Calculated properties

## amorphous SiO2 with 4.1 OH per nm², reaction O-[C4H12NSi]* + MoOF4 → O-MoOF3* + [C4H12NSi]F at a full inhibitor layer of bis(dimethylamino)dimethylsilane (bound by SiMe2(NMe2)2 + H* → SiC4H12N* + C2H7N; 2.1 per nm²), 1.45 nm² cell
r2SCAN+rVV10 results
remark: one patch of a glass that a learned potential made; the slab has a lower form
transition-state Bader charge of the reacting O atom: -1.54 e
transition-state Bader charge of the reacting Si atom: 3.06 e
transition-state Bader charge of the reacting Mo atom: 2.98 e
transition-state Bader charge of the reacting F atom: -0.77 e